1. Cu2PtCa2 (space group Immm): r²SCAN plasma frequency 5.09 eV, rms Fermi velocity 6.73 ×10⁵ m/s, resistivity times mean free path 13.2 ×10⁻¹⁶ Ω m², lowest plasma frequency 4.04 eV, highest plasma frequency 6.13 eV, resistivity times mean free path along best axis 9.46 ×10⁻¹⁶ Ω m²
2. Li2TlSbBr6 (space group R-3): r2SCAN+rVV10 shifted to the HSE06 gap onset of direct absorption at 1 per μm 3.06 eV, calculated onset above band gap 0.11 eV, onset of direct absorption at 10 per μm 3.37 eV, direct absorption at 589 nm 0.00 per μm, efficiency of an ideal solar cell 0.5 μm thick by direct absorption 4.0 %
3. mullite-type Al2Ga2Bi2O9: r²SCAN energy above hull 0.0 meV/atom, cohesive energy 5.12 eV/atom, density 6.75 g/cm³, formation energy with spin-orbit coupling -2.197 eV/atom
4. PtCuGa (space group C2/m): r²SCAN colour CIELAB (L*) 79, colour CIELAB (a*) 4, colour CIELAB (b*) 9, colour CIELAB (C*) 10
5. Hf2TiNiIr2Al3 (space group Amm2): r²SCAN unscreened plasma energy of free electrons 1.63 eV, least unscreened plasma energy over polarisations 0.75 eV, lowest plasmon 18.19 eV, sunlight absorbed by an opaque piece 43 %, daylight through a 10 nm film 20 %, width of hyperbolic range 0.00 eV
6. Mg2VO5B (space group Pbam): r2SCAN+U shifted to the HSE06 gap refractive index at long wavelengths 1.81, electronic permittivity 3.29, refractive index at 589 nm 1.86, birefringence at long wavelengths 0.146, birefringence at 589 nm 0.212, Abbe number 16
7. GaAc2Si (space group P2_1/m): r²SCAN plasma frequency 2.74 eV, rms Fermi velocity 4.49 ×10⁵ m/s, resistivity times mean free path 32.1 ×10⁻¹⁶ Ω m², lowest plasma frequency 1.81 eV, highest plasma frequency 3.62 eV, resistivity times mean free path along best axis 19.8 ×10⁻¹⁶ Ω m²
8. YIn2CrS6 (space group R3): r²SCAN distance to the next valence band of its spin 0.01 eV